Calculated properties

[DFT-PBEsol] TaB2 (P6/mmm), on the lattice of CrB2: elastic Debye temperature = 877.7 K
[rev-vdW-DF2] LiBiO2 (P21/m): elastic Debye temperature = 267.1 K
[HISS] NiPd2Ta (I4/mmm): elastic Debye temperature = 384.5 K
[HISS] MnK3Cl5 (I4/mcm): elastic Debye temperature = 198.5 K
[DFT-PBEsol] AlRbAsH (P63mc), with the lattice vectors of RbAlPH: elastic Debye temperature = 315.0 K
[DFT-r2SCAN] Li2RbCsTe2 (P4mm): elastic Debye temperature = 158.0 K
[DFT-PBEsol] Al7NiRh2Cu4 (C2/m): elastic Debye temperature = 453.5 K
[DFT-PBEsol] Ni3MnTe2Se2 (Cmm2): elastic Debye temperature = 226.5 K